PBE+D3(BJ) predicts that Sr₇Mg [#187] (remark: doubtful: it includes the strain energy of another functional's geometry) has a formation enthalpy of 0.05 eV per atom. PET-MAD-S 1.6 (machine-learned potential) predicts that an isolated sheet of TiSnSeS₃ has a formation enthalpy of -0.93 eV per atom. DFT (PBE) predicts that YLu3O6 [R3] (remark: doubtful: it includes the strain energy of another functional's geometry) has a formation enthalpy of -3.51 eV per atom. DFT (PBE) gives CdHg2Zn2Te5 [Cm] (remark: doubtful: it includes the strain energy of another functional's geometry) a formation enthalpy of -0.26 eV per atom. DFT (PBEsol) predicts that Hf4AgZnAl2Ga4 [P-1] has a formation enthalpy of -0.41 eV per atom. DFT (PBEsol) gives Sn2GeSeTe2 [P3m1] (remark: doubtful: it includes the strain energy of another functional's geometry) a formation enthalpy of -0.29 eV per atom. SevenNet-0 (machine-learned potential) predicts that TiTaW₂ [#35] has a formation enthalpy of -0.12 eV per atom. PET-OMat-S (machine-learned potential) predicts that In₆AlAs₄Sb₃ [#44] has a formation enthalpy of -0.18 eV per atom. DFT-LDA predicts that SiGe [#45] (remark: doubtful: it includes the strain energy of another functional's geometry) has a formation enthalpy of 0.14 eV per atom. DFT (PBE) predicts that AlVC₂ [#156] has a formation enthalpy of 0.13 eV per atom. DFT (PBE) predicts that Hf₂Zr₂TiN₅ [#166] (remark: doubtful: it includes the strain energy of another functional's geometry) has a formation enthalpy of -1.81 eV per atom. DFT (PBE) gives Zn3WN4 [Pmn21] (remark: doubtful: it includes the strain energy of another functional's geometry) a formation enthalpy of -0.23 eV per atom.